Computed values

La₆BiO₁₂ [R3̄], point defect N_O (next to 1 Bi), 1 in 24 by SevenNet-l3i5 (machine-learned potential) -> substitution energy 4.77 eV
Zr4C3 [Cmmm] by PET-OMAD-S (machine-learned potential) -> volume 14.5 Å³/atom
(010) arsenopyrite-type FeAsSe surface, 14.5 Å film by r2SCAN+rVV10 -> surface energy 1.41 J/m2
Ti₃Cu₄Al [Pmm2], point defect Pd_Cu (site 3 of 3), 1 in 16 by MACE-MPA-0 (machine-learned potential) -> substitution energy -0.97 eV
HfSnS₂Te₂ [P2/m], two-dimensional structure, 2 layers by HSE06+D3(BJ) -> calculated band gap 0.00 eV
LaGaN₂ [P3₁21] by hybrid DFT (HSE06) -> calculated band gap 3.82 eV
Sc4SnC2Se [P-6m2], neutral Se-on-Sn antisite, 32-atom cell by DFT (r2SCAN) -> density of states within about 0.4 eV of the Fermi level 0.191 states/eV per atom
(100) LaCN₂F surface [Cmcm], 5.8 Å film by DFT (r2SCAN) -> surface energy 0.86 J/m2
ZrCo₅NiSi₆ [Cmm2] by LAK (remark: doubtful: it includes the strain energy of another functional's geometry) -> energy of mixing from ZrCo6Si6 and ZrNi6Si6 in the P6/mmm structure 15.84 meV/atom
Ba4FeBi3O12 [Im-3m] by hybrid DFT (HSE06) -> largest spin moment on one atom 4.088 μB
A15 Mo3Al [Pm-3n], W substituting for Al, 1 in 8 by optB88-vdW -> density of states within about 0.4 eV of the Fermi level 0.540 states/eV per atom
MgPb₄S₅ [Immm] by DFT (r2SCAN) -> lattice constant a 4.062 Å, lattice constant b 5.891 Å, lattice constant c 20.88 Å
La2ZnGe [Fm-3m] by hybrid DFT (HSE06) -> density of states within about 0.4 eV of the Fermi level 0.517 states/eV per atom
Mg2ZnCdS4 [Cm] by r2SCAN0 -> calculated band gap 4.42 eV
Mg₅CuNi₂O₈ [P4/mmm] by DFT (r2SCAN) (remark: doubtful) -> density of states within about 0.4 eV of the Fermi level 0.072 states/eV per atom, spin polarisation near the Fermi level 68.76 %, largest spin moment on one atom 1.678 μB
LaH2Cl, neutral H vacancy (6-fold site) in a sheet, 72-atom cell, from the pure elements by r2SCAN+D3(BJ) -> formation energy 1.16 eV